Simulation summary

formula & system & theory & remark & result \\
\hline
pristine Si(100) in the p(2×2) buckled-dimer reconstruction after an uptake of 0.8 HBr nm⁻² & recoil ejection of Br from the surface, outward normal impulse on an outermost bromine atom bound to 1 surface silicon atom, recoil energy 4.988 eV, one trajectory in a 1.18 nm² simulation cell at 0 K & r2SCAN molecular dynamics & - & rise in potential energy 16.19 fs into the simulation 0.77 eV; rise in potential energy 33.79 fs into the simulation 1.71 eV; rise in potential energy 53.59 fs into the simulation 2.60 eV; rise in potential energy 77.79 fs into the simulation 3.33 eV; rise in potential energy 106.39 fs into the simulation 3.75 eV; rise in potential energy 141.59 fs into the simulation 4.01 eV \\
clean (100)-oriented tungsten surface & one impact of a neutral 25 eV He atom, perpendicular impact on a slab at 0 K, lateral offsets of 1.87 and 1.94 Å from two uppermost W atoms, depth positive below the highest host atom and negative above & r2SCAN molecular dynamics & one trajectory, not a mean & rise in potential energy 0.4 fs into the simulation 0.08 eV; rise in potential energy 2.3 fs into the simulation 0.29 eV; rise in potential energy 4.1 fs into the simulation 0.82 eV; rise in potential energy 6.1 fs into the simulation 1.94 eV; rise in potential energy 8 fs into the simulation 3.92 eV; rise in potential energy 10.2 fs into the simulation 9.78 eV \\
clean (111)-oriented platinum surface & one impact of a neutral 14.3 eV Xe atom, target at 0 K, bombarded at 45° to the normal, line of incidence 1.40 and 1.12 Å from two Pt atoms in the top surface plane, depth zero at the highest host atom, negative on the vacuum side & r2SCAN molecular dynamics & one trajectory, not a mean & rise in potential energy 1.3 fs into the simulation -0.06 eV; rise in potential energy 16.5 fs into the simulation -0.10 eV; rise in potential energy 30.6 fs into the simulation -0.11 eV; rise in potential energy 44.8 fs into the simulation 0.02 eV; rise in potential energy 59 fs into the simulation 0.51 eV; rise in potential energy 73.7 fs into the simulation 1.89 eV \\